At the v2-sregTM level, full-Heusler AlCo2Mn (biaxially strained by -0.8% in the (110) plane) shows a total magnetic moment per atom of 1.00 μ_B/atom. Measurements on unstrained AlCo2Mn (Fm-3m) find a saturation moment per atom of 1 μB.

At the rev-vdW-DF2 level, Br2NiO2Sr2 (space group I4/mmm, #139) (ferromagnetic (110) planes stacked antiferromagnetically) shows a total magnetic moment per atom of 0.00 μ_B/atom.

According to WC, CaCoNiPb2 (space group P42/mmc, #131) has a total magnetic moment per atom of 0.24 μ_B/atom.

At the PBEsol level, MnRhCoAl (space group P-42m) shows a total magnetic moment per atom of 1.02 μ_B/atom.

At the MGGAC level, STe3VW (space group P3m1, #156) (ferromagnetic (0001) planes stacked antiferromagnetically) shows a total magnetic moment per atom of 0.00 μ_B/atom.

According to PBEsol, CrN3NbTi (space group I4mm, #107) (remark: not the ground state) has a total magnetic moment per atom of 0.33 μ_B/atom.

According to PBEsol, Br5Cs2IMo (space group I4mm, #107) ((001)-plane biaxial strain: -2.25%, cell clamped out of plane) has a total magnetic moment per atom of 0.22 μ_B/atom.

At the PBEsol level, monoclinic FeNbO4 (space group P2/c) shows a total magnetic moment per atom of 0.83 μ_B/atom.

At the r2SCAN level, CCrN2V2 (space group I4/mmm, #139) (in the CrNb2CN2 lattice) (remark: doubtful) shows a total magnetic moment per atom of 0.92 μ_B/atom.

According to HSE06, Cs2Cu2CrTe4 (space group C2/m) has a total magnetic moment per atom of 0.31 μ_B/atom.

At the r2SCAN+D3(BJ) level, C26H12Br4FeO2S12 (space group C2/c, #15) shows a total magnetic moment per atom of 0.09 μ_B/atom.

According to HSE06, Co4Ga3Ge (space group R-3m, #166) (in the Co4Ga3Sn lattice) has a total magnetic moment per atom of 0.54 μ_B/atom.

According to PBEsol, PtNi7 (space group Cmmm) (+1.6% biaxial strain in the (001) plane) has a total magnetic moment per atom of 0.60 μ_B/atom.

At the r2SCAN level, KYV2O7 (space group P4/mmm) shows a total magnetic moment per atom of 0.00 μ_B/atom.

At the LDA level, CrFe3Te4 (space group P-43m, #215) (biaxially strained by -2% in the (001) plane) shows a total magnetic moment per atom of 0.86 μ_B/atom.

At the HSE12s level, CaCu4EuMg4 (space group P-1, #2) shows a total magnetic moment per atom of 0.73 μ_B/atom.